Calculated properties

With DFT-HSE06, we obtain for AuGaSe2 in Ibam a computed band gap of 1.1 eV.